Simulation summary

Calculations on an In atom (bonded to 5 O at 2.06 to 2.52 Å) in amorphous oxide with a metal composition of In:Ga:Zn = 4:1:1 (pristine, quenched model 6) with LAK on r²SCAN geometries (remark: such values missed their lab check, which had only other elements; a learned potential made the glass) yield a ¹¹⁵In C_Q of -202 MHz.
Calculations on an In atom (bonded to 6 O; 3.84 Å from the defect) at interstitial H (charge +1; as a hydroxyl; nearest metals Ga at 2.2 Å, Ga at 2.5 Å, In at 2.7 Å, In at 2.8 Å and Ga at 2.8 Å) in amorphous In-Ga oxide (In:Ga = 2:1) with LAK on r²SCAN geometries (remark: such values missed their lab check, which had only other elements; a learned potential made the glass) yield a ¹¹⁵In C_Q of 193 MHz.
Calculations on an In atom (bonded to 6 O; 3.80 Å from the defect) at an O vacancy with one H 2.3 Å away (charge -1; as H on metal; the missing O was bonded to 1 In and 2 Ga; the metals nearest to the vacant site are Ga at 1.7 Å, In at 1.7 Å, Ga at 2.2 Å, Zn at 3.2 Å and In at 3.2 Å) in amorphous In-Ga-Zn oxide (In:Ga:Zn = 2:1:1) with HSE06 on r²SCAN geometries (remark: such values missed their lab check, which had only other elements; a learned potential made the glass; it may ionize in a larger cell; metals trap two of the electrons, and in HSE06 such forms are almost never as stable as charge +1) yield a ¹¹⁵In C_Q of -110 MHz.
With HSE06 on r²SCAN geometries, we obtain for an In atom (bonded to 6 O; 3.06 Å from the defect) at interstitial H (charge -1; as H on metal; nearest metals In at 1.8 Å, In at 2.1 Å, In at 2.8 Å, In at 3.1 Å and In at 3.2 Å) in amorphous oxide of In and Zn in the atomic ratio 5:1 (remark: such values missed their lab check, which had only other elements; a learned potential made the glass; usually not the lowest form at this charge) a ¹¹⁵In C_Q of 192 MHz.
With LAK on r²SCAN geometries, we obtain for an In atom (bonded to 6 O; 3.79 Å from the defect) at an O vacancy holding one H (charge -1; as H on metal; the missing O was bonded to 1 In, 1 Ga and 1 Zn; nearest metals Zn at 1.7 Å, Ga at 1.7 Å, In at 2.3 Å, In at 2.8 Å and Zn at 3.2 Å) in amorphous oxide with a metal composition of In:Ga:Zn = 2:1:3 (remark: such values missed their lab check, which had only other elements; a learned potential made the glass; it may ionize in a larger cell; metals trap two of the electrons, and in HSE06 such forms are almost never as stable as charge +1; the sign means little, as η is near 1) a ¹¹⁵In C_Q of 212 MHz.
With HSE06 on r²SCAN geometries, we obtain for an In atom (bonded to 5 O; 3.91 Å from the defect) at interstitial H (charge +1; as a hydroxyl; nearest metals In at 2.4 Å, In at 2.6 Å, In at 2.6 Å, In at 2.8 Å and In at 2.9 Å) in amorphous oxide of In and Ga in the atomic ratio 3:1 (remark: such values missed their lab check, which had only other elements; a learned potential made the glass) a ¹¹⁵In C_Q of 269 MHz.
With LAK on r²SCAN geometries, we obtain for an In atom (bonded to 5 O; 2.98 Å from the defect) at interstitial H (charge -1; as a hydroxyl; nearest metals In at 2.6 Å, In at 2.7 Å, In at 2.8 Å, In at 2.8 Å and In at 2.9 Å) in a-In<sub>2</sub>O<sub>3</sub> (remark: such values missed their lab check, which had only other elements; a learned potential made the glass; metals trap two of the electrons, and in HSE06 such forms are almost never as stable as charge +1; includes a lasting rearrangement of the glass) a ¹¹⁵In C_Q of -142 MHz.
With LAK on r²SCAN geometries, we obtain for an In atom (with a share of the trapped electrons; neighbours O at 2.14, 2.16 and 2.16 Å; H at 2.01 Å; nearest metal Zn at 2.76 Å; 1.71 Å from the defect) at an O vacancy holding one H (charge -1; as H on metal; the missing O was bonded to 4 In; nearest metals In at 1.7 Å, In at 2.4 Å, In at 2.5 Å, In at 2.5 Å and Zn at 2.8 Å) in amorphous In-Zn oxide (In:Zn = 2:1) (remark: such values missed their lab check, which had only other elements; a learned potential made the glass; it may ionize in a larger cell; metals trap two of the electrons, and in HSE06 such forms are almost never as stable as charge +1; includes a lasting rearrangement of the glass; the sign means little, as η is near 1) a ¹¹⁵In C_Q of -204 MHz and an asymmetry parameter η of the electric field gradient tensor of 0.90.